Simulation summary

compound, space group, functional, result
Hf4TaC5, R-3m, r2SCAN meta-GGA, elongation of the equilibrium shape 1; flatness of the equilibrium shape 1; share of the equilibrium shape on its main form of face 100 %; mean surface energy of the equilibrium shape 1.769 J/m²; formation energy of a 5 nm particle -0.826 eV per atom; sphericity of the equilibrium shape 0.81
antiperovskite Mn3ZnN, Pm-3m, r2SCAN meta-GGA, shear modulus 77 GPa; Young's modulus 194 GPa
LaGeSbO6, P312, r2SCAN meta-GGA, depth of the self-trapped electron's level 1.94 eV; electron self-trapping energy 0.42 eV
Bi15AuGe16Te48, C2, r²SCAN+rVV10, bulk modulus 23 GPa